Compound	Case	Theory	Remark	Arrhenius E_a for molecular desorption at 250 °C [eV]	lg(k_des/s⁻¹), molecular desorption, T = 150 °C	lg(k_des/s⁻¹), molecular desorption, T = 250 °C
a-HfO2 with a surface OH coverage of 6.7 per nm²	Hf(NO3)4 adsorbed on a full inhibitor layer of aniline (bound by aniline + OH* → C6H6N* + H2O; 4.2 per nm²), less one molecule per cell,, supercell area of 1.19 nm²	transition-state theory on rev-vdW-DF2//r²SCAN+rVV10	not checked against measurements; one patch of a glass that a learned potential made; with estimated vibrations	0.51	11.6	12.8